Q: What does PBEsol on HSE06 geometries give for the Be–C complex (Be_{C}–C_{i}) in carbon (C) in Fd-3m, #227 (-1 charge state, S = 1/2, symmetry close to C1) (remark: this charge is never the stable one)?
A: The total net spin on beryllium atoms is 0.01 electrons and the total net spin on carbon atoms is 0.99 electrons.